Computed values

When amorphous SiO₂/largely crystalline HfO₂ with a mixed oxide layer of 75% Mo and 25% Dy is calculated with r2SCAN with HSE06's opening (remark: a learned potential made the glass; 4f levels left out), the computed band gap of the slab is 3.163 eV.
When the amorphous-SiO₂/mostly crystalline HfO₂ interface with an oxide layer of Sc and Ta in a 50:50 ratio at a dose of 10.9×10¹⁴ cations per cm² is calculated with r2SCAN with HSE06's opening (remark: a learned potential made the glass; this method failed its lab check), the computed band gap of the slab is 4.795 eV.
We ran r2SCAN with HSE06's opening on the amorphous-SiO₂/mostly crystalline HfO₂ interface with an oxide layer of Ge and Rb in a 50:50 ratio at a dose of 3.6×10¹⁴ cations per cm² (remark: a learned potential made the glass; this method failed its lab check) and found that its computed band gap of the slab is 4.764 eV.
We ran r2SCAN with HSE06's opening on amorphous SiO₂/largely crystalline HfO₂ with a mixed oxide layer of 75% Ga and 25% C (remark: a learned potential made the glass) and found that its computed band gap of the slab is 4.920 eV.
We ran r2SCAN with HSE06's opening on amorphous SiO₂/largely crystalline HfO₂ with a mixed oxide layer of 75% V and 25% Y (remark: a learned potential made the glass) and found that its computed band gap of the slab is 3.106 eV.
When amorphous SiO₂/largely crystalline HfO₂ with a mixed oxide layer of 75% Be and 25% Ga is calculated with r2SCAN with HSE06's opening (remark: a learned potential made the glass), the computed band gap of the slab is 4.959 eV.
When amorphous SiO₂/largely crystalline HfO₂ with a mixed oxide layer of 75% Ta and 25% B is calculated with r2SCAN with HSE06's opening (remark: a learned potential made the glass), the computed band gap of the slab is 4.782 eV.
When amorphous SiO2/largely crystalline HfO2 with an oxide layer of 75% Zr and 25% Pb is calculated with r2SCAN with HSE06's opening (remark: a learned potential made the glass), the computed band gap of the slab is 4.810 eV.